DFT results

amorphous form of InGaZnO4, Zn atom (bonded to 5 O; 2.47 Å from the defect) at an O vacancy (charge +2; the missing O was bonded to 1 In, 1 Ga and 2 Zn; nearest metals Zn at 1.9 Å, Ga at 2.4 Å, Zn at 2.5 Å, In at 2.6 Å and Ga at 3.4 Å) by DFT (r2SCAN) (remark: not checked against measurements; a learned potential made the glass; includes a lasting rearrangement of the glass; without the cell's charged background, about 0.2 eV higher per unit of positive charge; with the core hole its sign may differ) => initial-state Zn 1s binding-energy shift (relative to its element's mean in the defect-free film) 0.42 eV, initial-state Zn 1s binding-energy shift (relative to the same atom without the defect) 0.34 eV